First-principles data

- ordered Ge0.5625Si0.4375 (Cm), In_Ge (site 8 of 9), 1 of 18 replaced: r2SCAN+SOC (remark: doubtful: it includes the strain energy of another functional's geometry) substitution energy E_sub 0.85 eV